Calculated properties

* rhombohedral Ga5In2P7 (space group R3m): TM (remark: doubtful: it includes the strain energy of another functional's geometry) heat of formation -0.28 eV atom⁻¹